formula & space group & method & remark & formation energy from the elements [eV atom⁻¹] \\
\hline
HfZr$_2$ & I4/mmm & r2SCAN meta-GGA & - & 0.06 \\
Ag2AlBTe3Se & P1 & DFT-LDA & doubtful: it includes the strain energy of another functional's geometry & -0.09 \\
KLuTe$_2$ & R-3m & DFT (PBEsol) & - & -1.31 \\
LaNaOTe & P4/nmm & BLYP & doubtful: it includes the strain energy of another functional's geometry & -2.26 \\
NaSrP & R-3m & r2SCAN meta-GGA & - & -0.93 \\
Sc$_2$CoPt$_3$Ag$_2$ & Fmmm & DFT-LDA & doubtful: it includes the strain energy of another functional's geometry & -0.62 \\
Ti$_5$Ir & Cmmm & PET-OMat-S (machine-learned potential) & - & -0.34 \\
Sr2IrAgC & P4/mmm & DFT-LDA & doubtful: it includes the strain energy of another functional's geometry & -0.16 \\
ZnHfO$_3$ & Pnma & DFT-LDA & doubtful: it includes the strain energy of another functional's geometry & -2.96 \\
GaAlBAs$_3$ & C222$_1$ & SCAN & - & -0.25 \\
MgCd$_2$BeS$_4$ & Pm & PET-MAD-S 1.6 (machine-learned potential) & - & -1.08 \\
LaCuSi$_3$ & I4mm & r2SCAN+rVV10 & doubtful: it includes the strain energy of another functional's geometry & -0.44 \\